First-principles data

Crystal  Space group  Theory  Result
NiPdCu6  P4/mmm  DFT-r2SCAN  electrons per atom (filled shells, Ni 3d) 9.0; band centre from the Fermi level (filled shells, Ni 3d) -1.22 eV; electrons per atom (filled shells, Pd 4d) 9.5; band centre from the Fermi level (filled shells, Pd 4d) -3.02 eV; electrons per atom (filled shells, Cu 3d) 9.8; band centre from the Fermi level (filled shells, Cu 3d) -2.69 eV
Sr2Cu5Al5  Pmmm  DFT-r2SCAN  electrons per atom (filled shells, Cu 3d) 9.8; band centre from the Fermi level (filled shells, Cu 3d) -3.26 eV; electrons per atom (filled shells, Al 3p) 2.7; band centre from the Fermi level (filled shells, Al 3p) -2.86 eV